Calculated properties

1. NbTaLiNaO₆ (space group R3): DFT-LDA orientationally averaged effective hole mass (harmonic average) 2.268 mₑ